According to r2SCAN+rVV10, (001)-oriented polar orthorhombic Hf0.5Zr0.5O2 (space group Pca2_1) between short-circuited (110)-oriented molybdenum electrodes (8 cation planes thick, ordered alloy, bcc Mo strained to fit the film, abrupt single-domain model, polarization counted from cubic fluorite, with 1/2 F added for each outermost cation at its top interface, polarized away from the top interface, at the interface that the polarization points toward) (remark: not checked against measurements) has an areal density of contacts between oxygen in the film and molybdenum in the electrode of 11.4 per nm², a closest O(film)···Mo(electrode) contact of 2.13 Å, an avg. contact length, film O to electrode Mo of 2.18 Å, an areal density of contacts between hafnium in the film and molybdenum in the electrode of 13.9 per nm², a closest Hf(film)···Mo(electrode) contact of 2.79 Å and an avg. contact length, film Hf to electrode Mo of 3.26 Å.